Calculated properties

PBE0 run on orthorhombic Al4P2BiSb (Pmm2), under uniaxial strain of +2.4% in the [010] direction finished: theoretical bandgap energy = 1.43 eV
LDA run on trigonal Sn2K2AsSb (P3m1) (remark: doubtful: the gap is so narrow that the bands may be inverted) finished: hole eff. mass (directional harmonic avg.) = 0.291 m_e
GGA-PBE run on LiNbO2 (P63/mmc), -2.4% uniaxial strain along [0001] finished: hole eff. mass (directional harmonic avg.) = 0.631 m_e, energy relative to the unstrained structure = 4.630 meV/atom, applied uniaxial stress (σ > 0 for tension) = -5.942 GPa
GGA-PBE run on rhombohedral Cd2Li2NAs (R3m) finished: theoretical bandgap energy = 0.00 eV
MACE-MPA-0 (machine-learned potential) run on monoclinic Sn11Ga (Cm) finished: bulk modulus = 45 GPa
GGA-PBEsol run on monoclinic CuYSe2 (P21/c), under biaxial strain of +1.5% in the (100) plane finished: V/N = 20.6 A^3/atom
PET-OMAD-S (machine-learned potential) run on monoclinic Al3In3AsSb5 (Pm) finished: bulk modulus = 47 GPa
EAM (force field) run on B2 NiTi (Pm-3m), 9 GPa (remark: without LO-TO splitting) finished: highest-frequency Γ mode without LO–TO splitting = 295 1/cm
SevenNet-l3i5 (machine-learned potential) run on cubic K3Ba (Fm-3m) finished: lowest optical phonon frequency at Γ (imaginary shown as negative) = 66.31 1/cm
MACE-MPA-0 (machine-learned potential) run on rhombohedral Cd4Mg3O7 (R3m) finished: V/N = 14.9 A^3/atom
HSE06@PBE run on monoclinic CaCdMg2Se4 (Cm), under biaxial strain of +2% in the (001) plane finished: theoretical bandgap energy = 2.66 eV
PBE0 run on alpha-quartz GeO2 finished: theoretical Eg^dir = 6.153 eV; vs expt.: band gap 6.6 eV (hexagonal, quartz type)
GGA-PBE run on orthorhombic AlGaCu (Fmmm), under biaxial strain of -1.5% in the (001) plane finished: theoretical bandgap energy = 0.00 eV
SCAN run on rhombohedral MgGeN2 (R-3m) finished: CBM effective mass = 0.40 m_e
GFN1-xTB (tight binding) run on monoclinic VMo3S7Se (Cm) finished: theoretical bandgap energy = 0.00 eV
PBE0@PBE run on monoclinic Al5GaP3As3 (Cm) finished: theoretical Eg^dir = 2.906 eV
SevenNet-0 (machine-learned potential) run on rhombohedral Ag3AsO3 (R3c), under biaxial strain of -2% in the (0001) plane finished: energy relative to the unstrained structure = 3.025 meV/atom, average in-plane stress (tensile positive) = -1.694 GPa
PET-OMAD-S (machine-learned potential) run on tetragonal Sr2H2ClBr (P4mm), 4 GPa finished: lowest optical phonon frequency at Γ (imaginary shown as negative) = 98.06 1/cm
HSE run on trigonal TiSi7C8 (P3m1) finished: theoretical Eg^dir = 2.333 eV
GGA-PBEsol run on RbZnF3 (Pm-3m), on the lattice of RbCdF3 finished: lowest optical phonon frequency at Γ (imaginary shown as negative) = -112.4 1/cm, direction-averaged optical dielectric constant = 2.507, mean long-wavelength refractive index = 1.583, signed birefringence (nε − nω) = 0.000
PBE+U run on monoclinic CoLi2F5 (C2/c) finished: largest local spin magnetic moment μ_spin = 3.260 μ_B
GGA-PBEsol run on GeSb2S4, two-dimensional structure, biaxial in-plane strain ε = -0.5% (remark: doubtful) finished: ionization potential = 5.01 eV
vdW-DF-cx run on monoclinic NiPS3 (C2/m), under uniaxial strain of +1% in the [100] direction (remark: not the ground state) finished: net magnetization = 0.26 μB/atom
MACE-MPA-0 (machine-learned potential) run on hexagonal WNb4C2N3 (P-6m2) finished: elastic stiffness constant C44 = 113.3 GPa, Poisson's ratio νH in the Hill approximation = 0.324, isotropic aggregate VP = 7.979 km/s, vt (polycrystal) = 4.072 km/s, θD^el = 612.0 K